Task: estimate the kinetic Monte Carlo on BEEF-vdW (VASP) result for the oxygen adlayer formed by exposing Ru(0001) to 1 langmuirs of O$_{2}$ at 300 K.
Answer: oxygen surface coverage 0.26 ML

Task: estimate the kinetic Monte Carlo on r2SCAN (our DFT code) result for the oxygen adlayer formed by exposing W(110) to 3 langmuirs of O$_{2}$ at 350 K.
Answer: oxygen surface coverage 0.085 ML